Simulation summary

We ran r2SCAN on GaTaO4 (Pnc2, orthorhombic) and found that its highest zone-center phonon frequency of the computed cell is 869.3 cm⁻¹.

When ordered BaPdTe0.5Se0.5 (C2/m, monoclinic) is calculated with PBEsol, the highest zone-center phonon frequency of the computed cell is 170.1 cm⁻¹ and the BaPdTe–BaPdSe mixing energy (P63/mmc endmembers as reference) is 9.073 meV/atom.

When ZnSnO3 (Pnma, orthorhombic) is calculated with r2SCAN, the highest zone-center phonon frequency of the computed cell is 706.1 cm⁻¹.

We ran vdW-DF on BaIBr (F-43m) and found that its highest zone-center phonon frequency of the computed cell is 106.3 cm⁻¹ and its BaI2–BaBr2 mixing energy (Fm-3m endmembers as reference) is 30.68 meV/atom.

We ran rVV10 on ordered InSbTe1.5S0.5Se (Pm, monoclinic) and found that its highest zone-center phonon frequency of the computed cell is 252.3 cm⁻¹.

We ran MACE-MPA-0+D3(BJ) (machine-learned potential) on As2OSe2 (C2/m) and found that its highest zone-center phonon frequency of the computed cell is 572.1 cm⁻¹.

When CsRb3Na4Se2Te2 (I4mm) is calculated with r2SCAN, the highest zone-center phonon frequency of the computed cell is 205.2 cm⁻¹ and the Rb2Na2SeTe–Cs2Na2SeTe mixing energy (P4mm endmembers as reference) is 1.024 meV/atom.

We ran PBEsol on MgPbSn4SeS5 (Pm, monoclinic) and found that its highest zone-center phonon frequency of the computed cell is 245.8 cm⁻¹.

We ran HSE06 on ordered CsBa0.25Sr0.75Bi (I-42m, tetragonal) and found that its highest zone-center phonon frequency of the computed cell is 132.5 cm⁻¹ and its CsSrBi–CsBaBi mixing energy (P4/nmm endmembers as reference) is 3.037 meV/atom.

We ran r2SCAN on ordered FrRb2I2.5Br0.5 (C2/m, monoclinic) and found that its highest zone-center phonon frequency of the computed cell is 90.66 cm⁻¹ and its FrRb2Br3–FrRb2I3 mixing energy (P-3m1 endmembers as reference) is 4.491 meV/atom.

We ran HSE06 on PtMg2 (Fm-3m, cubic) and found that its highest zone-center phonon frequency of the computed cell is 298.9 cm⁻¹.

When ordered Mg0.5Cd0.5SnPAs (P1, triclinic) is calculated with HSE06, the highest zone-center phonon frequency of the computed cell is 354.7 cm⁻¹ and the MgSnPAs–CdSnPAs mixing energy (Cc endmembers as reference) is -0.553 meV/atom.